First-principles data

We ran a collision-limit estimate on ωB97M(2)//PBE0-D3(BJ) on the gas-phase reaction SiMe3F → SiMe2F + Me (remark: not checked against measurements) and found that its log10 of the upper-bound first-order rate constant (s⁻¹) in the high-pressure limit at 200 °C is -25.6, its log10 of the upper-bound first-order rate constant (s⁻¹) in the high-pressure limit at 300 °C is -17.8 and its log10 of the upper-bound first-order rate constant (s⁻¹) in the high-pressure limit at 400 °C is -12.4.
We ran r2SCAN+rVV10 on tetragonal (P42/nmc) Hf0.5Zr0.5O2 with La on 6.25% of the cation sites and Ta on 6.25% of the cation sites (clamped to the polar phase's (001) plane at -2% biaxial strain, in its own lowest orientation, one quasi-random Hf14Zr14La2Ta2O64 cell) and found that its average AIM (Bader) charge of La is 2.15 e, its average AIM (Bader) charge of Hf is 2.73 e, its average AIM (Bader) charge of Zr is 2.70 e, its average AIM (Bader) charge of Ta is 2.99 e and its average AIM (Bader) charge of O is -1.35 e.
We ran ωB97M-V/SMD//B3LYP-D4 on the third transition state in the aqueous cleavage of the B-O bond of B(OH)2-OSi(OH)3 (a cluster model of borosilicate glass) by acid hydrolysis with H3O⁺ (3 further explicit waters, etchant at 1 mol/L, associative path; at this point: B-O breaks and H transfer) and found that its WBI(B–O_leaving) is 0.30, its partial charge on the central B from IAO population analysis is 0.95 e and its q_IAO(leaving O) is -0.83 e.
When diffusion of the Si vacancy along the (114)[1-10] symmetric tilt grain boundary in C11b MoSi2 is calculated with PBEsol (remark: not checked against measurements), the migration energy barrier in the [1-10] direction is 0.27 eV, the migration energy barrier in the [22-1] direction is 2.50 eV, the excess migration barrier over bulk for the easiest direction is -0.31 eV and the migration barrier in the easiest direction minus the bulk's, plus the segregation energy is -2.87 eV.
We ran PBE0-D4//rev-vdW-DF2 on the sublimation Ga2(NHtBu)2Cl4(s) → Ga2(NHtBu)2Cl4(g) (molecular crystal, space group P21/c, 2 formula units per primitive cell) (remark: the same calculation in rev-vdW-DF2 missed its lab check on differences between like compounds) and found that its static energy of sublimation ΔE_sub, phonons and molecular vibrations excluded is 116.7 kJ mol⁻¹, its sublimation enthalpy ΔH_sub at 298 K is 112.8 kJ mol⁻¹ and its ΔE_disp (D4 part of the static sublimation energy) is 116.8 kJ mol⁻¹.
When gaseous MgH (name: magnesium monohydride) is calculated with ωB97X-D3(BJ), the internuclear separation R(Mg–H) is 1.734 Å.
When the reaction Al(CH3)I2* → Al(CH3)I* + I* on Al-terminated θ-CuAl2(001) is calculated with rev-vdW-DF2 (remark: this method missed its lab check), the transition-state energy relative to the adsorbed reactant is 0.20 eV and the ETS − E(gas-phase reactant) is -1.74 eV.
When LiNbO3 in R3c (LiNbO3-type structure, in shear on (0001) along [-1100], other stresses relaxed) is calculated with PBEsol (remark: the same calculation in r2SCAN missed its lab check), the ideal shear strength τ_max (first peak of true stress vs. strain) is 10.3 GPa.
We ran LAK + Landauer transport on the fcc Cu Σ9 (114)[1-10] symmetrical tilt grain boundary containing Ti (substituting for Cu, 0.92 solute atoms per nm²) (remark: the same calculation in r2SCAN missed its lab check on pure metals' clean boundaries; a lower structure may exist; may not be converged) and found that its ΔγGB (specific resistance change from the clean GB) is 0.148 fΩ m², its RA product is 0.270 fΩ m², its mean electron reflectance is 23.4 % and its area-normalized Landauer conductance is 0.8649 ×10¹⁵ S/m².
We ran ωB97M-V//ωB97X-D3(BJ) on the appearance of Br⁺ from gaseous TaCl3Br2 under electron impact (co-products: TaCl3Br + 2 e⁻) (remark: not checked against measurements) and found that its thermochemical threshold Eth(0 K) is 14.43 eV.
We ran LAK on ScNi2Ga in Fm-3m (remark: not checked against measurements) and found that its total Fermi surface area, summed over both spins is 34.8 Å⁻², its average Fermi velocity is 4.94 ×10⁵ m/s and its density of states at the Fermi level is 0.598 states/(eV atom).
When a C atom (in C5H9O2; bonded to 3 H and C; one of 2 alike) of reacted acetylacetone (enol) (turned into C5H9O2 (with H from the slab, on Si)) on H/Si0.5Ge0.5(100)-(2×1) with two H per dimer, one on each atom (coverage 0.82 per nm²) is calculated with r2SCAN ΔSCF on r2SCAN+rVV10 geometries (remark: not checked against measurements; one random arrangement of the alloy; other products may be lower), the ΔEB(C 1s) relative to C bound to 3 H and C (non-H neighbor at 1.49 Å) in the free Hacac molecule is -1.98 eV, the initial-state part of the C 1s shift (relative to C bonded to 3 H and C in gaseous Hacac, 1.49 Å from its heavy neighbour) is -0.42 eV and the final-state (screening) part of the C 1s shift (relative to C bonded to 3 H and C in gaseous Hacac, 1.49 Å from its heavy neighbour) is -1.56 eV.